crystal & system & theory & remark & surface-normal component of the infrared intensity per cell [km/mol] \\
\hline
OH-terminated α-Al$_2$O$_3$(0001) with 15.3 bridging OH nm⁻² & band of the Al-O stretch of OH bonded to two Al (5 modes per cell) at the reacting site before the step O-H* + O-HfCl3* → (O)2HfCl2* + HCl (earlier: HfCl4 binds at O-H and loses Cl as HCl), cell area 1.4 nm² & r²SCAN+rVV10 & not checked against measurements; less sure, as it couples to atoms that were held & 25 \\
Ru(0001) (clean) & band of the skeletal bend at N bonded to two C and two Ru (mixed with the antisymmetric Ru-N stretch of N bonded to two C and two Ru; skeletal bend at Ru bonded to N and 9 Ru; the lower in wavenumber of 2 such; one mode per cell) at the reacting site after the step Ti(NMe2)4 → Ti(NMe2)3* + NMe2*, cell area 1.0 nm² & r²SCAN+rVV10 & not checked against measurements; the product may have lower forms & 0.1 \\
β-Si$_3$N$_4$(0001) with NH$_2$ and NH coverages of 6.0 and 6.0 nm⁻² & band of the antisymmetric Si-N stretch of N bonded to Hf and two Si (one mode per cell) at the reacting site before the step N-HfCl2(NH2)* + NH3 → N-HfCl(NH2)2* + HCl (earlier: HfCl4 binds at N-H and loses Cl as HCl, then NH3 replaces the grafted group's Cl with NH2, releasing HCl), cell area 1.5 nm² & rev-vdW-DF2 & not checked against measurements & 43 \\
hydroxylated monoclinic HfO2(001), with 7.6 bridging OH per nm² & band of the antisymmetric Hf-O stretch of OH bonded to two Hf (3 modes per cell) at the reacting site before the step O-H* + (O)2HfCl2* → (O)3HfCl* + HCl (earlier: HfCl4 binds at O-H and loses Cl as HCl, then the grafted group loses Cl as HCl to another O-H; one surface proton had also moved), 1.1 nm² cell & rev-vdW-DF2 & not checked against measurements; less sure, as it couples to atoms that were held & 29 \\
α-cristobalite SiO2(101) with 4.9 single silanols per nm² & band of the bend of OH bonded to Ge (one mode per cell) at the reacting site before the step Ge-O-H* + HfCl4 → Ge-O-HfCl3* + HCl (earlier: GeCl4 binds at O-H and loses Cl as HCl, then H2O replaces the grafted group's Cl with OH, releasing HCl (three times)), 1.6 nm² cell & rev-vdW-DF2 & not checked against measurements & 3.0 \\
bare Rh(111) & band of the C-H stretch of CH bonded to two C and Rh (the lower in wavenumber of 2 such; one mode per cell) at the reacting site before the step C5H5* + H* → CpH (earlier: CpH dissociates at a bond to H), 1.0 nm² cell & rev-vdW-DF2 & not checked against measurements & 0.2 \\
Co(0001) (clean) & band of the antisymmetric Co-O stretch of O bonded to three Co (2 modes per cell) at the reacting site after the step MoO2Cl2 → MoOCl2* + O*, cell area 0.8 nm² & rev-vdW-DF2 & not checked against measurements; the product may have lower forms & 0.0 \\
a-InGaZnO$_4$ with 6.9 surface OH sites per nm² & band of the bend of OH bonded to two Zn (mixed with the Mo-O stretch of O bonded to Ga and Mo; the 2nd highest in wavenumber of 3 such; one mode per cell) at the reacting site before the step O-MoO2Cl* + H2O → O-MoO2(OH)* + HCl (earlier: MoO2Cl2 binds at O-H and loses Cl as HCl), cell area 1.2 nm² & r²SCAN+rVV10 & not checked against measurements; one small patch, and a learned potential made the glass & 0.0 \\
Ir(111) (clean) & band of the antisymmetric C-H stretch of CH3 bonded to C (4 modes per cell) at the reacting site after the step ZnEt2 → ZnEt* + Et*, cell area 1.0 nm² & r²SCAN+rVV10 & not checked against measurements; noisy force constants; the product may have lower forms & 30 \\
Ge(100)-(2×1)-H phase with all dimers doubly occupied as H–Ge–Ge–H & band of the antisymmetric C-H stretch of CH3 bonded to N (the higher in wavenumber of 2 such; 3 modes per cell) at the reacting site after the step Ge-H* + Hf(NMe2)4 → Ge-Hf(NMe2)3* + HNMe2, cell area 1.3 nm² & PBEsol & not checked against measurements; the product may have lower forms & 3.2 \\
Mo(110) (clean) & band of the antisymmetric C-H stretch of CH3 bonded to N (2 modes per cell) at the reacting site after the step NMe2* → NMe* + CH3* (earlier: NMe2 is adsorbed alone), cell area 1.1 nm² & PBEsol & not checked against measurements; the product may have lower forms & 0.0 \\
otherwise H-covered Si(110) & band of the Si-H stretch of SiH bonded to three Si (3 modes per cell) beside the reacting site before the step SiHCl3(g) → SiCl3* + H* (at two bonded surface atoms (bare Si and bare Si)), 1.3 nm² cell & rev-vdW-DF2 & not checked against measurements & 30 \\